Simulation summary

OsIrBeB₂ (P4/nmm, tetragonal) by time-dependent LDA -> main EELS peak energy (TDDFT) 27.5 eV
Ca₈Pd₇ (Pm3̄m, cubic) by r2SCAN, for the best-conducting or the mean polarisation (remark: above a zero of ε1 at 3.60 eV that is too damped to count) -> lowest plasmon energy for the most conductive or the average polarisation 9.66 eV
CaIrSn₂ (Cmcm, orthorhombic) by linear response in PBEsol -> electron-phonon coupling parameter λ_el-ph 0.30
lambda-tantala (Pbam, orthorhombic) by r²SCAN (remark: without LO-TO splitting) -> maximum zone-center phonon frequency (no LO-TO splitting) 877 cm-1
Ni₆HgIn₅ (Pmmm, orthorhombic) by r2SCAN+rVV10, from the Fermi surface -> ⟨ω_p⟩ 4.97 eV
gamma′-gallium(II) selenide by DD-r2SCANH with spin-orbit coupling -> computed E_g 2.05 eV [lab value: GaSe (layered): band gap 2.05 eV (300 K, direct)]
SrTm₂UO₇ (Cmcm, orthorhombic) by r²SCAN -> ρ 8.16 g cm⁻³
2H-tungsten disulphide by r2SCAN+rVV10 -> magnetization M 0.00 μB per atom